In3AlSb4 (C2), neutral Al vacancy, 48-atom cell, from the pure elements
functional: DFT-LDA
remark: doubtful: it includes the strain energy of another functional's geometry
E_f: 2.49 eV

NiIr₂La₂ (C2/m), neutral interstitial hydrogen, 30-atom supercell, referenced to the pure elements
functional: HSE06 hybrid DFT
remark: doubtful: it includes the strain energy of another functional's geometry
E_f: -0.39 eV

CrMoC (P3m1), neutral chromium self-interstitial, 27-atom supercell, referenced to the pure elements
functional: r2SCAN meta-GGA
E_f: 4.94 eV

Ti₃CAsN (P3̄m1), neutral vacancy on the titanium sublattice (next to 3 C), 48-atom supercell, referenced to the pure elements
functional: BEEF-vdW
remark: doubtful: it includes the strain energy of another functional's geometry
E_f: 4.79 eV

Ba3Sc2TaO9 (P-3m1), neutral Sc vacancy, 30-atom cell, from the pure elements
functional: WC
remark: doubtful: it includes the strain energy of another functional's geometry
E_f: 14.61 eV

NiTiGe (P4/nmm), neutral antisite titanium on the nickel sublattice, 24-atom supercell, referenced to the pure elements
functional: r2SCAN meta-GGA
E_f: 0.76 eV

Nb₃Te₅ (P1), neutral vacancy on the tellurium sublattice (site 8 of 10), 32-atom host supercell, Te-rich regime
functional: DFT-LDA
remark: doubtful: it includes the strain energy of another functional's geometry
E_f: 3.93 eV

6R-CaSi₂ (R3̄m), neutral vacancy on the calcium sublattice, 24-atom host supercell, Si-rich regime
functional: revTPSS
remark: doubtful: it includes the strain energy of another functional's geometry
E_f: 1.48 eV

GaAgScLa (F4̄3m), neutral antisite scandium on the lanthanum sublattice, 32-atom supercell, referenced to the pure elements
functional: rMS-RPBEl
remark: doubtful: it includes the strain energy of another functional's geometry
E_f: -0.23 eV

SnZr₄S₈ (R3̄m), neutral zirconium self-interstitial, 26-atom supercell, referenced to the pure elements
functional: DFT-LDA
remark: doubtful: it includes the strain energy of another functional's geometry
E_f: -1.41 eV

BiAuO₂ (C2/m), neutral antisite bismuth on the gold sublattice (site 2 of 2), 32-atom supercell, referenced to the pure elements
functional: vdW-DF-cx
remark: doubtful: it includes the strain energy of another functional's geometry
E_f: 0.07 eV

ZnCu₂IrSc₄ (R3̄m), neutral vacancy on the zinc sublattice, 32-atom supercell, referenced to the pure elements
functional: r2SCAN meta-GGA
E_f: 1.44 eV

ordered GaP₀.₃₇₅As₀.₆₂₅ (R3m), neutral vacancy on the arsenic sublattice (site 3 of 5), 48-atom supercell, referenced to the pure elements
functional: MACE-MPA-0 (machine-learned potential)
E_f: 2.58 eV

Ga₂CuMg₆ (P6̄2m), neutral vacancy on the magnesium sublattice (12-fold site), 27-atom supercell, referenced to the pure elements
functional: mBEEF
remark: doubtful: it includes the strain energy of another functional's geometry
E_f: 1.04 eV

MnTi₂Te₆, neutral antisite manganese on the tellurium sublattice (next to 2 Mn and 1 Ti) in a sheet, 27-atom supercell, referenced to the pure elements
functional: r2SCAN meta-GGA
remark: doubtful: it includes the strain energy of another functional's geometry
E_f: 2.21 eV

ordered Rb₁.₅Na₀.₅BeF₄ (P3̄m1), neutral vacancy on the rubidium sublattice (12-fold site), 28-atom supercell, referenced to the pure elements
functional: r2SCAN+D4
E_f: 7.48 eV

CuPdLa₂Ge₂ (P6̄m2), neutral vacancy on the germanium sublattice (next to 3 Pd), 24-atom supercell, referenced to the pure elements
functional: MACE-MPA-0 (machine-learned potential)
remark: doubtful: the cell's symmetry or starting geometry may have kept it from a lower structure
E_f: 2.46 eV

PdCs₂H₂ (Pnnm), neutral vacancy on the hydrogen sublattice, 30-atom supercell, referenced to the pure elements
functional: mBEEF
remark: doubtful: it includes the strain energy of another functional's geometry
E_f: 1.40 eV

WNb₃S₈ (Cm), neutral vacancy on the sulfur sublattice (site 7 of 8), 36-atom supercell, referenced to the pure elements
functional: HSE06 hybrid DFT
remark: doubtful: it includes the strain energy of another functional's geometry
E_f: 1.88 eV

Li2CaHfF8 (I-4), neutral H interstitial, 24-atom cell, from the pure elements
functional: DFT-LDA
remark: doubtful: it includes the strain energy of another functional's geometry
E_f: 2.49 eV

Ga₆PtSr (P4/mmm), neutral vacancy on the platinum sublattice, 32-atom supercell, referenced to the pure elements
functional: DFT (PBEsol)
E_f: 2.69 eV

Ti5Hf2C2N5 (C2/m), neutral Ti vacancy (site 2 of 3), 42-atom cell, from the pure elements
functional: r2SCAN+SOC
remark: doubtful: it includes the strain energy of another functional's geometry
E_f: 3.93 eV

NbY₃O₇ (C222₁), neutral vacancy on the yttrium sublattice (7-fold site), 44-atom supercell, referenced to the pure elements
functional: r2SCAN meta-GGA
E_f: 14.16 eV

Si₂Se, neutral antisite silicon on the selenium sublattice in a sheet, 24-atom host supercell, Se-rich regime
functional: optPBE-vdW
remark: doubtful: it includes the strain energy of another functional's geometry
E_f: 2.05 eV